DFT results

## CsScSeTe (space group R3m), on the lattice of CsYSeTe
GW (G₀W₀@HSE06) results
computed electronic band gap: 2.77 eV